DFT results

Task: estimate the HSE06 result for a nearest-neighbor C_O–Ta_Hf pair in monoclinic HfO2 (space group P21/c, No. 14) (charge -2, spin 1/2, on the O site with 4 Hf at a mean 2.20 Å, about C1 symmetry, nucleus: Ta with 1 C at 2.03 Å and 6 O at 2.08 to 2.28 Å, part of the defect and with the most spin).
Answer: integrated spin magnetization in the atom's Voronoi volume 0.613 electrons, local s-channel spin population (PAW-sphere projection) 0.071 electrons, p contribution to the site's PAW-sphere spin magnetisation 0.001 electrons, d contribution to the site's PAW-sphere spin magnetisation 0.602 electrons and atomic f spin population ρf (PAW sphere) 0.001 electrons

Task: estimate the r2SCAN+rVV10 result for a loss peak (mostly the bend of OH bonded to Hf and Si) in the infrared difference spectrum (after less before, reacting groups only, field normal to the surface, 20 cm-1 line width) of the step O-HfCl3* + H → O-HfCl2* + HCl (earlier: HfCl4 binds at O-H and loses Cl as HCl) on α-cristobalite SiO2(101) slab bearing 4.9 single silanols (≡Si-OH) per square nanometer of surface (1.6 nm² cell) (remark: such values missed their lab check in r2SCAN+rVV10; the product may have lower forms).
Answer: harmonic vibrational wavenumber ν̃ 1136 1/cm